{"compound": "monoclinic HfO2", "space_group": "P21/c", "system": "Ba on Hf's site next to Ta on Hf's site, in its lowest form at each charge", "method": "r2SCAN meta-GGA", "remark": "not checked against measurements", "ΔV_rel (q = -2, EF = EV) [Å3]": 18.4, "charge-state -2 relaxation volume, Fermi level pinned to the conduction band edge [Å3]": 16.7}
{"compound": "wurtzite AlN", "space_group": "P63mc", "system": "Hf on Al's site next to Hf on Al's site, in its lowest form at each charge", "method": "HSE06 hybrid DFT", "remark": "not checked against measurements", "ΔV_rel (q = -1, EF = EV) [Å3]": 20.1, "charge-state -1 relaxation volume, Fermi level pinned to the conduction band edge [Å3]": 13.1, "strain derivative of the defect formation energy, dE_f/dε, for biaxial tension in the (001) plane, q = -1, EF at the VBM [meV/%]": -623, "strain derivative of the defect formation energy for uniaxial stress along [100] (tensile strain positive), charge state -1, EF at the VBM, minimum over defect orientations [meV/%]": -230, "upper limit over orientations of the formation energy vs. tensile strain slope, uniaxial stress along [100], charge -1, Fermi energy at the valence band edge [meV/%]": -204}